Simulation summary

According to HSE06@PBE, TaInO4 (space group Cmc21, orthorhombic) (fixed TlTaO4 cell) has a theoretical minimum direct band gap of 3.166 eV.

According to HSE06@PBE, AlGaSb2 (space group Cm, monoclinic) has a theoretical minimum direct band gap of 1.093 eV.

According to r²SCAN+D3(BJ), AsI3 (space group R-3) (at 2 GPa) has a theoretical minimum direct band gap of 2.111 eV.

At the HSE03 level, Sc2InN3 (space group P-3m1) (+1.2% biaxial strain in the (0001) plane) shows a theoretical minimum direct band gap of 3.192 eV.

At the GW (G0W0@PBE) level, B2SbAs (space group P-4m2) shows a theoretical minimum direct band gap of 1.373 eV.

At the PBE+D3 level, 3C-SiC shows a theoretical minimum direct band gap of 4.583 eV. Experiment gives it a smallest direct gap of 6.0 eV (3C, 298 K).

At the GW (G0W0@PBE) level, zinc-blende AlP (biaxial ε_∥ = +1%, (110) plane) shows a theoretical minimum direct band gap of 3.897 eV. Experimentally, unstrained AlP (cubic, F-43m) has a smallest direct gap of 3.6 eV (4.2 K, at Γ point).

According to GW (G0W0@PBE), Sb2SSeTe (space group R3m, rhombohedral) (biaxial ε_∥ = -0.75%, (0001) plane) has a theoretical minimum direct band gap of 0.669 eV.

At the r²SCAN+rVV10 level, SnMg2SiN4 (space group I-4, tetragonal) (biaxial ε_∥ = -1.5%, (100) plane) shows a theoretical minimum direct band gap of 2.801 eV.

At the GW (G0W0@PBE) level, rutile MgF2 (biaxial ε_∥ = -1.2%, (001) plane) shows a theoretical minimum direct band gap of 11.49 eV. As measured, unstrained MgF2 (P42/mnm) has a band gap of 12.0 eV.

According to rev-vdW-DF2, Mo3WS2Te6 (space group Imm2, orthorhombic) (-2.25% strain along [100], no Poisson relaxation) has a theoretical minimum direct band gap of 0.603 eV.

According to DFT (PBEsol), wurtzite BAs (space group P63mc) (-1.2% biaxial strain in the (0001) plane) has a theoretical minimum direct band gap of 2.424 eV. As measured, unstrained BAs (F-43m) has a smallest direct gap of 4.12 eV (298 K, ellipsometry).